Q: What does MACE-MPA-0 (machine-learned potential) give for Pb1 Si1 Sn2 [I-42d, no. 122] (+2% strain along the [110] axis, no transverse cell relaxation) (remark: without LO-TO splitting)?
A: The highest optical phonon frequency at Γ is 239 1/cm.

Task: estimate the DFT-PBEsol result for Bi2 Sn1 Zn1 [I-42d, no. 122] (uniaxial strain ε = +1.5% along [001]).
Answer: mean atomic volume 34.2 Å³ per atom

Task: estimate the evGW0@r²SCAN result for ordered Zn0.4Hg0.6Te [I-4m2, no. 119].
Answer: theoretical min. direct gap 0.765 eV

Q: What does MS2 give for Cu1 Pt7 [Fm-3m, no. 225] (remark: doubtful: it includes the strain energy of another functional's geometry)?
A: The formation enthalpy is -0.07 eV/atom.

Task: estimate the DFT (LDA) result for LaPtSbO6 [P312] (-0.8% biaxial strain in the (0001) plane).
Answer: E_strain 1.428 meV/atom and average in-plane stress (tensile positive) -2.048 GPa

Q: What does DFT-PBEsol give for WRu2Zn [P4/mmm]?
A: The elastic stiffness constant C13 is 197.1 GPa, the elastic stiffness constant C33 is 341.7 GPa, the elastic stiffness constant C44 is 120.6 GPa, the orientationally averaged unscreened plasma frequency is 4.525 eV, the basal-plane Drude plasma energy ħω_p is 5.383 eV and the Drude ħω_p (c-axis component) is 1.864 eV.

Task: estimate the DFT-PBEsol result for Fe3S4 [Fd-3m] (remark: doubtful).
Answer: D(E) averaged from about 0.4 eV below to about 0.4 eV above E_F 0.944 states/eV per atom, spin polarization P close to the Fermi level -34.50 % and highest spin moment of any atom 1.452 μ_B

Q: What does DFT-PBEsol give for gallium orthoarsenate (GaAsO4) [I-4, no. 82]?
A: The density ρ is 3.530 g/cm3, the mean distance to the closest neighbouring atom is 1.729 Å, the lattice constant a is 5.109 Å and the lattice parameter c is 7.519 Å.
In experiments on GaAsO4 (hexagonal, P3121), the density is 4.2 g/cm³ (calculated from X-ray cell).